DFT results

PET-OMat-S (machine-learned potential) gives ThCr2Si2-type Ir2GdSi2 ((001) biaxial strain, ε = -1%) a max. Γ phonon freq. (computed cell) of 458.1 cm-1, an E(ε) − E(0) of 4.042 meV per atom and an average in-plane normal stress (+ tensile, − compressive) of -3.897 GPa.

rev-vdW-DF2 predicts that Sn2SeS [Pmc21] has a max. Γ phonon freq. (computed cell) of 246.4 cm-1.

DFT-HSE06 gives triclinic Sn3GeRuP4 [P1] a max. Γ phonon freq. (computed cell) of 385.5 cm-1 and a mixing energy relative to Ge4RuP4 and Sn4RuP4 in the P1 structure of 26.70 meV per atom.

DFT-r2SCAN predicts that rhombohedral Bi2BeK2Cs2 [R3m] has a max. Γ phonon freq. (computed cell) of 653.1 cm-1 and a mixing energy relative to Cs4BeBi2 and K4BeBi2 in the R-3m structure of 20.36 meV per atom.

DFT-PBEsol gives cubic InVF3 [Pm-3m] ((111) biaxial strain, ε = -2%) a max. Γ phonon freq. (computed cell) of 474.8 cm-1, a maximum local spin moment of 2.288 μB, an E(ε) − E(0) of 0.895 meV per atom and an average in-plane normal stress (+ tensile, − compressive) of -0.671 GPa.

DFT-PBEsol predicts that AlInN2 [P-4m2] has a max. Γ phonon freq. (computed cell) of 648.1 cm-1 and a mixing energy relative to AlN and InN in the F-43m structure of 52.99 meV per atom.

DFT-r2SCAN predicts that tetragonal Ga4SbAsBi2 [I-4] has a max. Γ phonon freq. (computed cell) of 235.2 cm-1 and a mixing energy relative to Ga2SbBi and Ga2AsBi in the I-42d structure of 5.250 meV per atom.

DFT-r2SCAN gives cubic ordered Mo0.75W0.25O2 [Pm-3m] (remark: doubtful: the cells may be in different spin or electronic states, so their differences needn't come from the stated change) a max. Γ phonon freq. (computed cell) of 693.9 cm-1.